First-principles data

formula	symmetry	case	functional	remark	result	experiment
Ti3RuAl2N2	P3m1	-	hybrid DFT (HSE06)	-	calculated VBM–CBM gap 0.0 eV	-
NaGaAs	C2/m	-3% biaxial strain in the (001) plane	PET-OMat-S (machine-learned potential)	-	elastic strain energy 8.511 meV per atom; direction-averaged in-plane stress σ_ip (positive for tension) -1.947 GPa	-
YAu3B2	P6/mmm	on the lattice of YIr3B2	DFT (r2SCAN)	-	density of states within about 0.2 eV of the Fermi energy 0.456 states/eV per atom; Drude ħω_p (rms average over x, y and z) 6.000 eV; Drude ħω_p (ab-plane component) 5.505 eV; Drude plasma frequency for light polarized along c 6.883 eV; direction-averaged ρλ 9.361 10⁻¹⁶ Ω m²; basal-plane resistivity scaling figure of merit (ρ_0λ) 10.99 10⁻¹⁶ Ω m²	-
CrFePd8Au2	Fmmm	-	AM05	not the ground state	net magnetic moment μ 0.6 μB per atom	-
Li5NI2	Immm	-	AK13	-	orientationally averaged electronic relative permittivity ε_r,∞ 3.524; static refractive index n(0) averaged over directions 1.877	-
Cd2ZnO3	Cc	at 10 GPa	DFT (r2SCAN)	-	calculated minimum direct band gap 1.978 eV	-
SrZrSO6	P312	+1.2% shear strain between [11-20] and [0001]	PET-OMat-S (machine-learned potential)	-	elastic strain energy 0.203 meV per atom; shear stress component 0.431 GPa	-
TlZnInI2Br4	C2	-	PET-OMAD-S+D3(BJ) (machine-learned potential)	-	cell volume per atom 32 Å³ per atom	-
scandium aluminate	R3c	-	DD-RSH-CAM	-	calculated minimum direct band gap 8.393 eV	-
RbLiTeCl6	P312	-	PBEsol+D3	doubtful: it relaxed to a cell whose proportions differ from the given one's by over 8%	enthalpy of formation -1.4 eV per atom	-
InAlPSb	R3m	-	DFT (PBEsol)	doubtful: differences from other cells or methods may come from unequal k-meshes, smearings or other settings	minimum optical phonon frequency ω_min at the Γ point (imaginary modes negative) 30.11 cm^-1	-
B1 magnesium selenide	-	+3.6% shear strain between [110] and [001]	GW (G0W0 from PBE)	-	calculated minimum direct band gap 3.661 eV	unstrained MgSe (zinc blende, F-43m): band gap = 4.05 eV (300 K)
Co4PtNi	P6/mmm	at 3 GPa	DFT (r2SCAN)	-	unit-cell parameter a 4.026 Å; unit-cell edge length c 4.964 Å; density ρ 11.67 g/cc; average nearest-neighbor distance ⟨d_NN⟩ 2.377 Å; minimum distance from Co to its nearest neighbors 2.324 Å; longest Co bond length in the first coordination shell 2.659 Å	-
LaYV2O8	I-4	-1% biaxial strain in the (100) plane	DFT (r2SCAN)	-	minimum optical phonon frequency ω_min at the Γ point (imaginary modes negative) 117.0 cm^-1; orientationally averaged electronic relative permittivity ε_r,∞ 4.584; static refractive index n(0) averaged over directions 2.141	-
Hf6W3PdAu2	Cmmm	-	DFT (PBEsol)	-	cell volume per atom 18 Å³ per atom	-
InAl4N2P3	R3m	+3% biaxial strain in the (10-10) plane	DFT (r2SCAN)	-	unit-cell parameter a 3.621 Å; unit-cell edge length c 46.20 Å; density ρ 3.186 g/cc; average nearest-neighbor distance ⟨d_NN⟩ 2.117 Å; minimum distance from N to its nearest neighbors 1.897 Å; longest N bond length in the first coordination shell 1.912 Å	-